| formula | space group | case | functional | remark | result |
|---|---|---|---|---|---|
| LaY2Lu3O9 | Cm | - | PBEsol | - | calculated largest gap near E$_F$ 3.632 eV; calculated highest occupied to lowest unoccupied eigenvalue gap 3.632 eV |
| Cd$_2$MgS$_6$Zn$_3$(10$\bar{1}$0) | P31m, #157 | film thickness 5.9 Å | LAK | doubtful: it includes the strain energy of another functional's geometry | specific surface energy 0.51 J m-2 |
| Co$_8$W | I4/mmm, #139 | Ir$_{Co}$ (next to 10 Co and 2 W), 1/24 substitution | r²SCAN+rVV10 | - | electronic DOS in a window of about ±0.4 eV centered on the Fermi energy 1.026 states/eV per atom; spin polarization ratio near the Fermi energy -45.47 %; net spin magnetisation per cell 36.13 Bohr magnetons; maximum spin magnetic moment on a single atom 1.782 Bohr magnetons |
| CSi$_2$ | I$\bar{4}$m2, #119 | neutral V$_{Si}$ (next to 2 C), 54-site supercell | r2SCAN | doubtful: the result may have an error that comes from the set-up or the analysis | average outward movement of the atoms coordinating the defect site 0.198 Å |
| Br$_2$Mn | P6$_3$mc, #186 | sheet, 3-layer | rev-vdW-DF2 | - | IP 6.05 eV |
| Ir2S3 | Pbcn | - | HISS+SOC | - | calculated largest gap near E$_F$ 2.312 eV; calculated highest occupied to lowest unoccupied eigenvalue gap 2.312 eV |
| CSi$_3$Sn$_2$(010) | Cm, #8 | film thickness 7.7 Å | LDA | doubtful: it includes the strain energy of another functional's geometry | specific surface energy 1.19 J m-2 |
| In$_3$Ni(100) | P4$_2$/mnm, #136 | film thickness 16.9 Å | PBEsol | - | specific surface energy 0.82 J m-2 |
| CaPt$_2$ScTi | I$\bar{4}$m2, #119 | Ta$_{Sc}$, 1/5 substitution | r²SCAN+SOC | - | electronic DOS in a window of about ±0.4 eV centered on the Fermi energy 0.664 states/eV per atom |
| Mg$_3$O$_8$Sn$_5$ | Pm, #6 | neutral V$_{Sn}$ (site 5 of 5), 32-site supercell | GW (G0W0@r²SCAN) | - | calculated highest occupied to lowest unoccupied eigenvalue gap 0.957 eV |
| PdZrAs2 | P4/nmm | (101) surface, 14.2 Å film | r2SCAN | - | calculated VBM–CBM gap 0.00 eV |
| Br$_6$Tl$_2$Zr | R$\bar{3}$, #148 | sheet, 1 ML | LDA | - | calculated minimum direct energy gap 2.645 eV |